DFT results

Calculations on ZrO2 (polar orthorhombic Pca2₁) doped with Ga on 6.25% of the cation sublattice and charge-balanced by vacancies on 1.56% of O sites ((111) film at 0% biaxial strain, one quasi-random Zr30Ga2O63 cell, uniform polarization reversal with the polar and spacer layers swapping roles) with DFT-LDA (remark: the same calculation in r2SCAN+rVV10 missed its lab check; real films switch at far lower fields) yield a forward intrinsic coercive field (maximum-slope estimate from the switching path) of 7.7 MV/cm and an intrinsic coercive field from the maximum slope of the switching path, backward of 4.7 MV/cm.